According to PBE, the HgNa2O2 (100) surface (space group #139) (slab thickness = 3.5 Å) has a surface energy of 0.33 J/m2.
At the MACE-MPA-0 (machine-learned potential) level, the (001) surface of MgAl (space group P2/m) (7.6 Å film) shows a surface energy of 0.59 J/m2.
According to PBE, the (010) surface of VPtNi (space group Imm2) (5.5 Å film) has a surface energy of 2.75 J/m2.
According to optB86b-vdW, the tetragonal BaO2 (001) surface (space group #139) (slab thickness = 6.8 Å) (remark: doubtful: it includes the strain energy of another functional's geometry) has a surface energy of 0.46 J/m2.
In experiments on InP (F-43m), the surface energy is 0.86 J/m² ((110) face, fracture surface energy). According to MACE-MPA-0 (machine-learned potential), the (11-20) surface of wurtzite InP (space group P63mc) (4.2 Å film) has a surface energy of 0.45 J/m2.
According to MACE-MPA-0 (machine-learned potential), the (010) surface of Y2ScInN4 (space group Cm) (6.8 Å film) has a surface energy of 1.73 J/m2.
According to PET-OMat-S (machine-learned potential), the Ti2CN (010) surface (space group #12) (slab thickness = 4.5 Å) has a surface energy of 3.26 J/m2.
At the PET-MAD-S 1.6 (machine-learned potential) level, the TiZrHfN3 (010) surface (space group #44) (slab thickness = 4.4 Å) shows a surface energy of 1.50 J/m2.
At the MACE-MPA-0 (machine-learned potential) level, the (10-10) surface of CoPd (space group R-3m) (6.2 Å film) shows a surface energy of 1.62 J/m2.
According to PBE, the η-Sn4Au (001) surface (space group #68) (slab thickness = 10.0 Å) has a surface energy of 0.41 J/m2.
At the LDA level, the ordered CoGe0.5Si0.5 (100) surface (space group #4) (slab thickness = 4.5 Å) (remark: doubtful: it includes the strain energy of another functional's geometry) shows a surface energy of 1.86 J/m2.
At the RPBE level, the (110) surface of SiCO4 (space group C2221) (9.0 Å film) (remark: doubtful: it includes the strain energy of another functional's geometry) shows a surface energy of -0.08 J/m2.
At the PBE level, the NiPtFe2 (110) surface (space group #47) (slab thickness = 6.4 Å) shows a surface energy of 1.87 J/m2.
According to MACE-MPA-0 (machine-learned potential), the ordered W0.5Mo0.5Si2 (100) surface (space group #12) (slab thickness = 11.8 Å) has a surface energy of 2.24 J/m2.
At the PBE level, the (11-20) surface of HfZrN2 (space group P-6m2) (6.3 Å film) shows a surface energy of 2.39 J/m2.
According to PBEsol, the NiFe3B2 (110) surface (space group #42) (slab thickness = 3.6 Å) has a surface energy of 2.82 J/m2.
According to vdW-DF2, the TiHf2N3 (001) surface (space group #71) (slab thickness = 18.7 Å) (remark: doubtful: it includes the strain energy of another functional's geometry) has a surface energy of 2.40 J/m2.
According to PBE, the (110) surface of VNbO4 (space group I41md) (9.4 Å film) (remark: doubtful: it includes the strain energy of another functional's geometry) has a surface energy of 0.80 J/m2.
At the PBE level, the chalcostibite CuSbS2 (010) surface (slab thickness = 7.7 Å) shows a surface energy of 0.19 J/m2.
At the CHGNet 0.3.0 (machine-learned potential) level, the SnMn3 (0001) surface (space group #194) (slab thickness = 8.6 Å) shows a surface energy of 1.15 J/m2.
According to PBEsol, the AgCoFe2 (110) surface (space group #47) (slab thickness = 8.6 Å) (remark: doubtful: it includes the strain energy of another functional's geometry) has a surface energy of 1.88 J/m2.
At the r²SCAN level, the (11-20) surface of GaAlNP (space group P3m1) (3.5 Å film) (remark: doubtful: it includes the strain energy of another functional's geometry) shows a surface energy of 0.48 J/m2.
At the PET-MAD-S 1.6 (machine-learned potential) level, the (010) surface of Hg2Zn3S4Se (space group Imm2) (4.0 Å film) shows a surface energy of 0.31 J/m2.
At the PET-OMat-S (machine-learned potential) level, the (11-20) surface of Cd2SeTe (space group P3m1) (11.1 Å film) shows a surface energy of 0.16 J/m2.
At the PET-OMat-S (machine-learned potential) level, the (010) surface of In2GaP3 (space group Imm2) (18.2 Å film) shows a surface energy of 0.62 J/m2.
At the PET-OMat-S (machine-learned potential) level, the (100) surface of C54 TiGe2 (space group Fddd) (3.7 Å film) shows a surface energy of 1.34 J/m2.
At the SevenNet-l3i5 (machine-learned potential) level, the ordered In0.5Al0.5Sb (11-20) surface (space group #156) (slab thickness = 8.9 Å) shows a surface energy of 0.34 J/m2.
According to PBEsol, the cubic Ag2O (111) surface (space group #224) (slab thickness = 8.1 Å) has a surface energy of 0.60 J/m2.
According to optB88-vdW, the (001) surface of Fe2CoPd (space group Cmcm) (6.1 Å film) (remark: doubtful: it includes the strain energy of another functional's geometry) has a surface energy of 2.18 J/m2.
In experiments on TiO2 (rutile, P42/mnm), the mean surface energy is 2.2 J/m² (surface enthalpy). According to PBEsol, a (100) slab of TiO2(B) (space group #12) (slab thickness = 11.7 Å) has a surface energy of 0.79 J/m2.
At the LDA level, the (001) surface of AlH3 (space group Pnnm) (8.6 Å film) (remark: doubtful: it includes the strain energy of another functional's geometry) shows a surface energy of 0.97 J/m2.
According to PBEsol+D3(BJ), the (100) surface of In2PBr (space group Pmn21) (6.2 Å film) has a surface energy of 0.64 J/m2.